formula	symmetry	system	method	remark	result
MoReO6	P6/mmm	+1% biaxial strain parallel to (10-10)	GGA-PBE	doubtful	electronic density of states near the Fermi level (within about 0.4 eV) 0.235 states/eV per atom
RuAg	Ama2	-	GGA-PBEsol	-	electronic density of states near the Fermi level (within about 0.4 eV) 1.111 states/eV per atom; total energy with respect to the P-6m2-ordered phase 2.596 meV atom⁻¹
Ti2ZrHfSi2Ge2	Pm	biaxially strained by -3% in the (100) plane, cell otherwise fixed	GGA-PBE	-	electronic density of states near the Fermi level (within about 0.4 eV) 0.365 states/eV per atom; energy difference ΔE with respect to the unstrained lattice 33.66 meV atom⁻¹; average in-plane stress (σxx + σyy)/2 (tensile > 0) -11.26 GPa
InSrGe	Pnma	uniaxial strain ∥ [100]: +3%	GGA-PBEsol	-	electronic density of states near the Fermi level (within about 0.4 eV) 0.357 states/eV per atom; energy difference ΔE with respect to the unstrained lattice 4.864 meV atom⁻¹; σ (uniaxial, tension positive) 2.054 GPa
Nb3Ta2TiN6	P3m1	-	LDA	-	electronic density of states near the Fermi level (within about 0.4 eV) 0.311 states/eV per atom
MoTa2C3	C2/m	uniaxial strain ∥ [001]: -1.5%	r²SCAN	-	electronic density of states near the Fermi level (within about 0.4 eV) 0.382 states/eV per atom; energy difference ΔE with respect to the unstrained lattice 3.679 meV atom⁻¹; σ (uniaxial, tension positive) -7.386 GPa
TiZrSi4	C2/m	-	WC	-	electronic density of states near the Fermi level (within about 0.4 eV) 0.314 states/eV per atom
Re3VS5Se3	P3m1	-	PBE+D3(BJ)	-	electronic density of states near the Fermi level (within about 0.4 eV) 0.753 states/eV per atom; largest local spin magnetic moment μ_spin 0.070 Bohr magnetons; spin polarisation of the electronic states near the Fermi level 1.18 %
Co3NiSi8	R-3m	-	SCAN	-	electronic density of states near the Fermi level (within about 0.4 eV) 0.258 states/eV per atom
Ta2RuFePb4O12	I4/mmm	-	GGA-PBEsol	-	electronic density of states near the Fermi level (within about 0.4 eV) 0.183 states/eV per atom; spin polarisation of the electronic states near the Fermi level -65.77 %; largest local spin magnetic moment μ_spin 3.502 Bohr magnetons
ZrHfN2	P-6m2	-	LAK	-	electronic density of states near the Fermi level (within about 0.4 eV) 0.247 states/eV per atom
NiPdGe2	P21/c	-1.5% biaxial strain parallel to (001)	GGA-PBE	-	electronic density of states near the Fermi level (within about 0.4 eV) 0.330 states/eV per atom; energy difference ΔE with respect to the unstrained lattice 3.245 meV atom⁻¹; average in-plane stress (σxx + σyy)/2 (tensile > 0) -2.301 GPa